| crystal | case | functional | remark | N↑ − N↓ at 1.5 Å separation |
|---|---|---|---|---|
| isolated neutral Br–Os atom pair | lowest state identified, spin-unrestricted SCF | scalar-relativistic CCSD(T) | unlike r2SCAN's | 1 |